DFT results

RPBE//r²SCAN+rVV10 gives the etch step (*Si)2(*SiH)GeH + F2(g) → (*Si)(*SiH)GeHF + *SiF (F2 breaking the Ge-Si back bond) on 2×1-reconstructed Si0.5Ge0.5(100) surface, one H per dimer atom (initial bond lengths at one Ge site: Ge–H 1.54 Å, Ge–Si 2.40, 2.41, 2.44 Å, cell area 1.22 nm²) (remark: not checked against measurements; one random arrangement of the alloy) a ΔE from the separated reactants to the product of -5.36 eV. RPBE//rev-vdW-DF2 predicts that the reaction OH* → H* + O* on Mo(111) (remark: not checked against measurements) has a reaction energy with each species adsorbed separately of -0.40 eV. r2SCAN gives V_O with added H near the a-SiO2/a-InGaZnO4 interface (model 2) (a-SiO2 side of interface 2, d = 5.7 Å) (remark: one site in one model; shallow levels aren't counted; the passivant doesn't stay bonded at the defect; its depth differs with its charge) an energetically favored charge state with the Fermi level at the top of the valence band of amorphous InGaZnO4 of 3 e and a charge state of lowest formation energy at the conduction band minimum of amorphous InGaZnO4 of 1 e. LDA predicts that the intermediate structure of parallel bilayer MoSe2 halfway between the AbA BcB and AbA CaC configurations (biaxial strain ε = +1%, site order: bottom to top, uppercase = anion) (remark: not checked against measurements) has a stacking energy relative to AbA BcB of 21.60 meV per unit cell and a perpendicular distance between facing atomic planes of neighbouring layers of 3.164 Å. ωB97M-V/SMD//B3LYP-D4 with 12 explicit outer waters predicts that the aqueous equilibrium [CrO2F3]⁻ + HF ⇌ [CrOF4(OH)]⁻ (remark: not checked against measurements, and ωB97M-V/SMD's mean absolute error on binding constants is 1.8 log units; a relaxation didn't converge; a species often fell apart among outer waters) has a log K at 25 °C of -22.8 and a standard Gibbs free energy of reaction at 25 °C of 129.9 kJ mol⁻¹. HSE06 gives wurtzite-type Al0.67Sc0.33N containing 2.08 at.% substitutional arsenic on an anion basis (fully relaxed, single Al32Sc16N47As SQS) (remark: the same calculation in r2SCAN+rVV10 missed its lab check) an ε∞ perpendicular to c of 4.86 and an ε∞,∥ of 5.12. r²SCAN+rVV10 predicts that a 4-atom Ir cluster on TiN(111), with a full layer of O in the places of the next N, and H on one O in three (most stable structure located, not reacted with the substrate) (remark: this method missed its lab check; a larger cell may hold a lower, longer shape; rests on an intact structure that is metastable against reacting with the surface; an idealized termination) has an Eb/n relative to isolated adatoms (positive = attractive) of 2.76 eV, an energy cost of splitting off one atom as an isolated adatom of 3.89 eV, an E/atom above the bulk metal of 3.45 eV, an Eb = (E_slab + n E_atom − E_cluster/slab)/n of 4.13 eV and an energy required to break up into separate 2- and 2-atom clusters on the surface of 4.40 eV. HSE06-D3(BJ)//r²SCAN+rVV10 gives the reaction SiCl3CH3(g) → SiCl2CH3* + Cl* (dissociative adsorption; SiCl2CH3 goes to the C atom and Cl to the Si atom) at an atom of a step's edge and a top atom bonded to it (bare Si and bare C) on otherwise H-covered 4H-SiC(000-1) with bilayer steps (2.62 nm² cell) (remark: r2SCAN+rVV10 missed its lab check on barriers) a ΔE‡ (from the adsorbed state) of 0.12 eV, an apparent barrier referenced to separated reactants of -0.59 eV, a reverse barrier height Eb,rev of 2.98 eV and an effective energy barrier (largest climb from any state to any later state on the path) of 0.12 eV. r²SCAN on HSE06 geometries predicts that a silicon–oxygen divacancy (VSi–VO) in orthorhombic Si2N2O (space group Cmc2_1, #36) (0 charge state, S = 1, near-C1 symmetry) (remark: the ground state is unsure) has a total spin population on the N atoms of 1.93 electrons, a total spin population on the O atoms of 0.02 electrons and a total spin population on the Si atoms of 0.05 electrons. TASK on r²SCAN geometries gives β-Ga2O3 (C2/m) with Ta on 4.17% of the Ga sites (1.6×10²¹ cm⁻³) (periodic array of neutral dopants, site beside 6 O, at the undoped r2SCAN lattice, no spin-orbit coupling) (remark: not checked against measurements; dopant states pin the Fermi level, so the carrier count is an estimate) a mean energy of the minority-spin Ta d level in the conduction band (above the valence band edge) of 6.61 eV, a bottom of the minority-spin Ta d level in the conduction band (above the valence band edge) of 6.32 eV, a top of the minority-spin Ta d level in the conduction band (above the valence band edge) of 6.99 eV, a filling of the minority-spin CB level with Ta d character of 0.0 % and a share on Ta of the minority-spin Ta d level in the conduction band of 62 %. r²SCAN+rVV10 predicts that the reaction Si-O + CH3OH → Si-OCH3 + H-O of one molecule with one Si-O bond in methylated silica glass (SiCOH) with three Si atoms for every two methyl groups (simulation cell Si27C18O45H54) (minimum encountered when sampling such bonds) (remark: this method missed its lab check on reaction energies; the glass is a bond-switching model) has a product-state energy with the free molecule plus empty glass as the zero of energy (negative = more stable) of -0.57 eV. r²SCAN+rVV10 predicts that the reaction O-SiHCl2* + H2O + H2O → O-SiHCl(OH)* + HCl + H2O (co-reactant's ligand exchange; following O-H* + SiHCl3 → O-SiHCl2* + HCl; the grafted Si is bonded to one O of the surface) on α-cristobalite SiO2(101) with 4.9 single silanols per nm² (1.63 nm² cell) has a lower limit of the transition-state imaginary frequency of 75 1/cm. CCSD(T)//ωB97X-D3(BJ) predicts that the electron-induced breakup of a free AlH2(CF3) molecule into structurally rearranged AlH(CF3)⁺, a neutral hydrogen atom and 2 outgoing electrons (remark: not checked against measurements) has a thermodynamic threshold (T = 0 K) of 9.65 eV. r²SCAN ΔSCF on r²SCAN+rVV10 geometries gives a C atom (bonded to 3 H and N; one of 2 alike) of gaseous (ethyldimethylamine)trihydridoaluminium (AlH3(NEtMe2)) (isolated molecule) (remark: its lab check passed, but lacked some of these elements) a C 1s binding energy (referenced to the vacuum level, calibrated to one measured line) of 291.98 eV, a XPS chemical shift of C 1s vs. C bonded to 4 H in CH4(g) of 1.14 eV, an initial-state contribution to the carbon 1s chemical shift from carbon with 4 bonded hydrogen neighbours in CH4 vapour of 1.86 eV and a final-state term of ΔBE(C 1s) vs. gas-phase CH4 (reference C bonded to 4 H) of -0.72 eV. harmonic transition-state theory on r²SCAN+rVV10//rev-vdW-DF2 gives surface decomposition of W(CH3NCH2)* to W* + CH3NCH2* over W(110) (remark: the same calculation in rev-vdW-DF2 missed its lab check on barriers) a log10 kf(200 °C) in s⁻¹ of 6.6, a log10 kf(300 °C) in s⁻¹ of 7.8, a log10 kf(400 °C) in s⁻¹ of 8.6 and a log₁₀(k_−1/s⁻¹), reverse step, per site with θ = 1 for each reacting adsorbate, T = 300 °C of 4.3. r²SCAN ΔSCF predicts that an In atom (with a share of the trapped electrons; neighbours O at 2.13 and 2.42 Å; nearest metal Zn at 3.34 Å; 2.55 Å from the defect) at interstitial H (charge -1; as a hydroxyl; nearest metals Zn at 2.4 Å, In at 2.6 Å, In at 2.6 Å, In at 2.9 Å and Zn at 3.2 Å) in InGaZnO4 in a low-density amorphous state at 4.75 g/cm³ (remark: not checked against measurements; a learned potential made the glass; it may ionize in a larger cell; metals trap two of the electrons, and in HSE06 such forms are almost never as stable as charge +1; without the cell's charged background, about 0.2 eV higher per unit of positive charge) has an EB(In 3d) − ⟨EB(In 3d, defect-free film)⟩ of -0.56 eV. r²SCAN+rVV10 gives bis(ethylcyclopentadienyl)ruthenium adsorbed on a full inhibitor layer of benzenethiol (bound by PhSH → C6H5* + S* + ½ H2; 1.9 per nm²), less one molecule per cell, on clean Ru(0001) surface (supercell area of 1.57 nm²) (remark: not checked against measurements; the inhibitors move aside, over an unknown barrier) an energy of molecular adsorption, with negative values meaning bound of -1.64 eV. r²SCAN+rVV10//rev-vdW-DF2 gives the reaction Al(CH3)3I* → Al(CH3)2I* + CH3* on Al-terminated θ-CuAl2(001) (remark: the same calculation in rev-vdW-DF2 missed its lab check) an activation barrier relative to the adsorbed reactant of 0.45 eV. harmonic transition-state theory on r²SCAN+rVV10//rev-vdW-DF2 predicts that the reaction TaH* + H* → Ta* + H2* on N-terminated ε-TaN(10-11) (remark: the same calculation in rev-vdW-DF2 missed its lab check on barriers; probably too high; no saddle, and the path may rise further; a reactant or product has no intact minimum) has a base-10 logarithm of the per-site forward rate constant in s⁻¹ at 200 °C and unit coverages of -7.5, a base-10 logarithm of the per-site forward rate constant in s⁻¹ at 300 °C and unit coverages of -3.2 and a base-10 logarithm of the per-site forward rate constant in s⁻¹ at 400 °C and unit coverages of -0.1. transition-state theory on optB88-vdW//r²SCAN+rVV10 predicts that tricarbonyl(trimethylenemethane)ruthenium adsorbed on a full inhibitor layer of methanethiol (bound by MeSH → CH3S* + ½ H2; 6.1 per nm²) on clean Cu(111) surface (supercell area of 1.48 nm²) (remark: not checked against measurements; with estimated vibrations) has a lg(k_des/s⁻¹), molecular desorption, T = 150 °C of 10.8, a lg(k_des/s⁻¹), molecular desorption, T = 250 °C of 12.1 and a lg(k_des/s⁻¹), molecular desorption, T = 350 °C of 13.0. optB88-vdW//rev-vdW-DF2 gives the (021) surface of ZrSi2 (space group Cmcm) (outer planes as cut: Si/Si/Si/Si at depths of 0.0/0.4/1.3/1.6 Å, axes: 3.7 × 14.8 × 3.7 Å) (remark: not checked against measurements; the surface reconstructs far from this termination) an E_surf (at mid-range chemical potentials) of 2.02 J m-2. LDA predicts that germanium-alloyed rutile TiO2 containing 1 Ge in place of Ti per 8 formula units ((110)-oriented film, in-plane lattice constants fixed to those of IrO2, space group Cm (No. 8)) (remark: not checked against measurements; for one orientation of the dopants) has a strain energy relative to the unstrained cell of 172.5 meV per formula unit, a mean in-plane stress σ∥ (tension positive) of 10.4 GPa, an in-plane epitaxial strain applied through basal lattice constant a (positive for tension) of -2.05 % and a strain applied to the film plane via the c lattice parameter (tension positive) of 7.67 %. HSE06 on r²SCAN+rVV10 geometries gives a c-ZrO2 (111) slab in vacuum (Fm-3m, 2 cation layers) (symmetry-restricted, without adsorbates) (remark: this method missed its lab check; keeps its phase only while its symmetry is held; the k-mesh can miss a band edge) an ionization energy (IE) from the bulk VBM to the mean vacuum level of the two faces of 7.71 eV. r²SCAN-D4//ωB97X-D3(BJ) gives the gas-phase reaction HfCpCl3 + Si(O)(OSiH3)2 → Hf(OSi(OSiH3)2(cyclo[CHCHCHCHCH]))Cl3 (second reactant: a molecular model of a silanone, which is an Si=O; surface modeled: silica) (remark: not checked against measurements; the new group bends back onto the metal, which a surface may not allow) a heat of reaction ΔH at 298 K of -226.2 kJ mol⁻¹. ωB97X-D3(BJ) predicts that the transition state of the gas-phase reaction HfCp2Cl2 + SiH3OSiOSiH3 → Hf(SiCl(OSiH3)2)Cp2Cl (singlet path; second reactant: a molecular model of a twofold Si, which is a silylene; surface modeled: silica) has a d(Hf–Cl) of the breaking bond of 2.53 Å, a breaking-bond Hf-Cl MBO of 0.67, a length of the developing hafnium–silicon bond of 3.18 Å, a Mayer bond index for the forming Hf-Si bond of 0.43, a length of the developing silicon–chlorine bond of 2.62 Å and a Mayer bond index for the forming Si-Cl bond of 0.39. RPBE//r²SCAN+rVV10 gives the ligand transfer F* + SiCl3(CH3) → Cl* + SiFCl2(CH3), which hands Cl to a top Hf atom (originally bonded to 5 F and 3 O) on m-HfO2(-111) fluorinated to 18.3 F per nm² (cell area 1.31 nm²) (remark: not checked against measurements; the starting site has a lower form; the surface is metastable, as it has a lower form) a reactant adsorption energy before reaction (negative means binding) of 0.33 eV, a reaction energy from the separated reactants to the adsorbed products, before desorption of 1.26 eV and a net reaction energy including product desorption, relative to the separated reactants, for the lowest-energy surface form found of 0.11 eV. r2SCAN gives a Ga atom (bonded to 5 O at 1.84 to 2.32 Å) in amorphous 1:2:1 indium-gallium-zinc oxide (defect-free quenched configuration #3) (remark: such values missed their lab check; a learned potential made the glass) a C_Q(⁷¹Ga) of -15.6 MHz and a ηQ of 0.51. r²SCAN+rVV10 predicts that (Al, W) co-doped monoclinic ZrO2 (P21/c) with 12.5% Al and 6.25% W on the cation sites (fully relaxed, single Zr26Al4W2O64 SQS) (remark: not checked against measurements) has a Hill bulk modulus, BH of 195 GPa and a shear modulus (Voigt–Reuss–Hill average) of 76 GPa. r2SCAN gives aluminum at the coincidence-lattice interface of iridium (111) with the tantalum-terminated (0001) face of WC-type TaN (1 solute per 1.02 nm², 16:13 surface unit cell match, twist angle 13.9°, TaN strain 2.7% and 2.7%) (remark: not checked against measurements; an idealized interface, with no sites tried inside the TaN; the host has moments that may be an artifact; the conductor would break within itself first) a free-surface segregation energy, solute on the TaN fracture surface, referenced to a substitutional site in bulk iridium (negative if bound) of 1.02 eV. RPBE predicts that the Σ33 (225)[1-10] symmetric tilt grain boundary in CsCl-type IrAl (remark: not checked against measurements) has a W_sep (work of separation) of 3.05 J m-2. r²SCAN + SOC + Boltzmann transport with a constant mean free path gives cubic MgCu4In (space group F-43m, #216) (DFT-r2SCAN optimised crystal structure) (remark: not checked against measurements) a transverse orbital magnetoresistance Δρ/ρ at Bλ = 100 T nm (averaged over three axes) of 1.6 %, a transverse orbital magnetoresistance Δρ/ρ at Bλ = 1000 T nm (averaged over three axes) of 45 %, an orbital magnetoresistance with field parallel to current (average of three axes, B times mean free path = 100 T nm) of 0.89 % and an orbital magnetoresistance with field parallel to current (average of three axes, B times mean free path = 1000 T nm) of 22 %. r²SCAN+rVV10 predicts that initially bare RuAl(110), after adsorbing 12.0 O per nm² (1.00 nm² cell) (remark: a rebuilt layer, which a real surface needn't reach; r2SCAN+rVV10's magnetism here may be an artefact; this coverage is unstable against its neighbours, or a lower structure was missed; this method missed its lab check on level shifts) has a work function of 4.89 eV and a Δφ vs. the unmodified surface of 0.05 eV.